{"formula": "Al/Co-terminated CoAl(110) with adsorbed Al(C2H5)2F", "xc": "rev-vdW-DF2", "remark": "some starts fell apart, so it may be short-lived", "Al–F bond distance in the adsorbate [Å]": 1.84}